Computed values

Formula, Space group, Theory, Result
TaPt9In2, P4/mmm, DFT-r2SCAN, DOS at the Fermi level (SOC included) 0.43 per eV per atom
Co₅IrAl₆, "Cmmm, No. 65", DFT-r2SCAN, G 130 GPa; Young modulus 314 GPa; negative ratio of transverse to axial strain 0.21; theoretical density 7.60 g cm⁻³; hydrostatic bulk modulus 181 GPa; A^U 0.27